clean (0001) facet of Ru, reaction Ru(tmm)(CO)3 → Ru(tmm)(CO)2* + CO* (Ru(tmm)(CO)3 = tricarbonyl(trimethylenemethane)ruthenium) at a full inhibitor layer of imidazole (bound by imidazole → C3H3N2* + ½ H2; 4.4 per nm²), less one molecule per cell,, lateral cell area: 1.57 nm²
functional: r2SCAN+rVV10
remark: not checked against measurements; the inhibitors move aside, over an unknown barrier; the top may be a constrained point on the way into the layer
transition-state energy (relative to the separated reactants): 0.49 eV
shift of the transition-state energy by the inhibitor (inhibited less uninhibited surface, each at its best site): 4.43 eV